Calculated properties

- Mn2Cd2SeTe3 [P3m1]: MACE-MPA-0 (machine-learned potential) C44 10.29 GPa, isotropic Poisson ratio (VRH) 0.350, isotropic aggregate VP 3.316 km/s, transverse elastic wave velocity in the polycrystal 1.591 km/s, ΘD (elastic) 165.6 K
- Au5NiBi [P4/mmm]: PET-OMat-S (machine-learned potential) C44 22.64 GPa, isotropic Poisson ratio (VRH) 0.398
- MoNb4Si3C8 [P3m1]: PET-OMat-S (machine-learned potential) C44 27.17 GPa, isotropic Poisson ratio (VRH) 0.363, isotropic aggregate VP 7.051 km/s, transverse elastic wave velocity in the polycrystal 3.272 km/s, ΘD (elastic) 469.5 K
- In2AuNi11Sc2 [I4/mmm]: PET-OMat-S (machine-learned potential) C44 91.53 GPa, isotropic Poisson ratio (VRH) 0.321, isotropic aggregate VP 5.034 km/s, transverse elastic wave velocity in the polycrystal 2.587 km/s, ΘD (elastic) 364.0 K
- Co3Ti3Si2Ge [P-6]: MACE-MPA-0 (machine-learned potential) C44 117.0 GPa, isotropic Poisson ratio (VRH) 0.322, isotropic aggregate VP 6.765 km/s, transverse elastic wave velocity in the polycrystal 3.464 km/s, ΘD (elastic) 488.5 K
- Al3Co4Ni2 [P-3m1]: EAM (force field) C44 41.25 GPa, isotropic Poisson ratio (VRH) 0.357, isotropic aggregate VP 5.705 km/s, transverse elastic wave velocity in the polycrystal 2.692 km/s, ΘD (elastic) 389.9 K
- PtPdTm2As2 [P-4m2]: PET-OMat-S (machine-learned potential) C44 49.71 GPa, isotropic Poisson ratio (VRH) 0.334, isotropic aggregate VP 3.908 km/s, transverse elastic wave velocity in the polycrystal 1.951 km/s, ΘD (elastic) 235.3 K
- TaMnAl2 [P4/mmm]: PET-OMat-S (machine-learned potential) C44 110.7 GPa, isotropic Poisson ratio (VRH) 0.249, isotropic aggregate VP 5.507 km/s, transverse elastic wave velocity in the polycrystal 3.182 km/s, ΘD (elastic) 426.0 K